Within hybrid DFT (HSE06), AgBC₄N₄ in P4̄3m is found to have a Hill-averaged shear modulus GH of 4.41 GPa, a Hill Young's modulus EH of 12.66 GPa, a second-order elastic constant C11 of 35.81 GPa, a second-order elastic constant C12 of 31.16 GPa, a second-order elastic constant C44 of 6.76 GPa and a ν_VRH of 0.435.
PtCoGe in P3m1 was studied in SevenNet-l3i5 (machine-learned potential), where its Hill-averaged shear modulus GH equals 16.11 GPa, its Hill Young's modulus EH equals 46.84 GPa, its second-order elastic constant C11 equals 236.1 GPa, its second-order elastic constant C12 equals 191.9 GPa, its second-order elastic constant C13 equals 147.2 GPa and its second-order elastic constant C33 equals 159.0 GPa.